HBr on clean Ge(100)-p(2×2) with buckled dimers, coverage 0.78 per nm², reacted: split into Br (on Ge) and H (on Ge), 1 Br-H bond opened by r2SCAN+rVV10 → net Bader charge on the adsorbate's original atoms -0.78 e, vacuum level shift on adsorption 0.24 eV
W(110) with adsorbed WCl6 and no other surface species or termination layer, coverage 0.88 per nm², reacted: split into WCl4 (on W) and 2 × Cl (on W), 2 W-Cl bonds opened by r2SCAN+rVV10 → net Bader charge on the adsorbate's original atoms -2.74 e, work function change on adsorption -0.53 eV